DFT results

ScF3(100) surface at a six-coordinate site, reaction Sc(CO)* + CO(g) → Sc(CO)2* at a top Sc atom (originally bonded to 6 F), in-plane supercell area: 1.62 nm2 by ωB97M-V//r²SCAN+rVV10 (remark: not checked against measurements; a state may be metastable) => reaction energy of the ligand's uptake 0.38 eV
pristine bixbyite Y2O3(111) surface, reaction Y(tfac)2* + Htfac(g) → Y(tfac)3* + H* (on O) (tfac = trifluoroacetylacetonate) at a top Y atom (originally bonded to 5 O), in-plane supercell area: 1.94 nm2 by RPBE//r²SCAN+rVV10 (remark: not checked against measurements; a state may be metastable) => reaction energy of the ligand's uptake -0.24 eV
MgF2(110), reaction MgI* + F* + HI(g) → MgI2* + HF(g) at a top Mg atom (originally bonded to 5 F), 1.58 nm² cell by RPBE//r²SCAN+rVV10 (remark: not checked against measurements; a state may be metastable) => reaction energy of the ligand's uptake 1.66 eV
clean monoclinic ZrO2(-111) surface, reaction Zr(dmae)* + Hdmae(g) → Zr(dmae)2* + H* (on O) (dmae = 2-dimethylaminoethoxide) at a top Zr atom (originally bonded to 6 O), in-plane supercell area: 1.33 nm2 by r²SCAN+rVV10 (remark: not checked against measurements; a state may be metastable; crowded by its periodic images) => reaction energy of the ligand's uptake -1.74 eV
pristine bixbyite Sc2O3(111) surface, reaction Sc* + CH3COOH(g) → Sc(CH3COO)* + H* (on O) at a top Sc atom (originally bonded to 5 O), in-plane supercell area: 1.67 nm2 by r²SCAN+rVV10 (remark: not checked against measurements; a state may be metastable) => reaction energy of the ligand's uptake -2.39 eV
LaCl3(10-10) slab, reaction La(HCOO)2* + Cl* + HCOOH(g) → La(HCOO)3* + HCl(g) at a top La atom (originally bonded to 8 Cl), in-plane supercell area: 1.96 nm2 by ωB97M-V//r²SCAN+rVV10 (remark: not checked against measurements) => reaction energy of the ligand's uptake -0.07 eV
fluorinated bixbyite In2O3(111) with 3.4 F/nm², reaction In* + PEt3(g) → In(PEt3)* at a top In atom (originally bonded to 3 O and 3 F), in-plane supercell area: 1.78 nm2 by RPBE//r²SCAN+rVV10 (remark: not checked against measurements; a state may be metastable) => reaction energy of the ligand's uptake 0.20 eV
bare Cr2O3(01-12), reaction Cr(HCOO)* + HCOOH(g) → Cr(HCOO)2* + H* (on O) at a top Cr atom (originally bonded to 5 O), 1.32 nm² cell by RPBE//r²SCAN+rVV10 (remark: not checked against measurements; a state may be metastable) => reaction energy of the ligand's uptake -0.75 eV